Formula	Symmetry	Case	Method	Remark	Result
4Hb-TaSe$_2$	-	vanadium incorporated on the Ta sublattice (site 2 of 2), 25% V	SCAN+rVV10	doubtful	spin polarization near the Fermi level 9.06 %; net spin magnetization integrated over the cell 1.133 μB
orthorhombic FeNiO$_{4}$Sn	Imma	-	optPBE-vdW	-	spin polarization near the Fermi level -43.95 %; largest on-site spin moment 3.402 μB